Computed values

tetragonal AuHfMoTi (P4mm) was studied in PBEsol (remark: doubtful), where its electronic density of states near the Fermi level (within about 0.2 eV) equals 0.759 states/eV per atom.

tetragonal AuBaIn3 (I4mm) was studied in HSE06, where its electronic density of states near the Fermi level (within about 0.2 eV) equals 0.354 states/eV per atom.

Within r2SCAN+SOC, TaWTi (Amm2) (on the lattice of TaWMo) is found to have an electronic density of states near the Fermi level (within about 0.2 eV) of 1.051 states/eV per atom.

orthorhombic AgAsEu4 (Cmmm) was studied in rVV10 (remark: doubtful), where its electronic density of states near the Fermi level (within about 0.2 eV) equals 1.463 states/eV per atom.

NbV3C4 (Pm-3m) was studied in HSE06, where its electronic density of states near the Fermi level (within about 0.2 eV) equals 0.404 states/eV per atom, its Hill-averaged shear modulus GH equals 250.5 GPa, its E_Hill equals 601.5 GPa, its second-order elastic constant C11 equals 712.4 GPa, its second-order elastic constant C12 equals 146.0 GPa and its second-order elastic constant C44 equals 230.9 GPa.

Within HSE06, tetragonal CoGe2Hf (P4/nmm) (ε_biax = +4.5% in the (110) plane) (remark: doubtful: the k-mesh, or the interpolation on it, may be too coarse) is found to have an electronic density of states near the Fermi level (within about 0.2 eV) of 0.297 states/eV per atom.

Within r2SCAN, trigonal CdPbSe3Sn (P3m1) (lattice fixed to that of PbCdSnS3) is found to have an electronic density of states near the Fermi level (within about 0.2 eV) of 0.013 states/eV per atom.

Within MS0, Hf2Al (P63/mmc) is found to have an electronic density of states near the Fermi level (within about 0.2 eV) of 0.796 states/eV per atom.

Within r2SCAN, trigonal CoCuNiSn2 (P3m1) (ε_biax = +1% in the (11-20) plane) is found to have an electronic density of states near the Fermi level (within about 0.2 eV) of 0.557 states/eV per atom, a strain energy of 2.196 meV/atom and an average in-plane stress (tensile positive) of 2.196 GPa.

Hf3Sn (Pm-3n) was studied in SCAN+rVV10, where its electronic density of states near the Fermi level (within about 0.2 eV) equals 1.146 states/eV per atom.

Within r2SCAN, trigonal Al3Cu2 (P-3m1) (lattice fixed to that of Pt2Al3) is found to have an electronic density of states near the Fermi level (within about 0.2 eV) of 0.281 states/eV per atom.

Within PBEsol+SOC, tetragonal AuBa2IrN (P4/mmm) is found to have an electronic density of states near the Fermi level (within about 0.2 eV) of 0.402 states/eV per atom.

Within HSE06, monoclinic Cu3Pt (C2/m) is found to have an electronic density of states near the Fermi level (within about 0.2 eV) of 0.248 states/eV per atom and an average band velocity magnitude at EF of 9.341 10⁵ m/s.

Within PBEsol, RbReCl6 (R-3) (+0.5% biaxial strain in the (10-10) plane) is found to have an electronic density of states near the Fermi level (within about 0.2 eV) of 0.569 states/eV per atom, a spin polarization ratio near the Fermi energy of 99.98 %, a largest local spin magnetic moment μ_spin of 1.252 μB, a strain energy of 0.095 meV/atom and an average in-plane stress (tensile positive) of 0.102 GPa.

orthorhombic AlCo3W2 (Cmmm) (ε_biax = -3.6% in the (001) plane) was studied in TM, where its electronic density of states near the Fermi level (within about 0.2 eV) equals 0.940 states/eV per atom.

monoclinic Ge3Mo2Si (Cm) was studied in BEEF-vdW (remark: doubtful: the average over energy may be far from the value at the Fermi level itself, and can even change the other way), where its electronic density of states near the Fermi level (within about 0.2 eV) equals 0.188 states/eV per atom.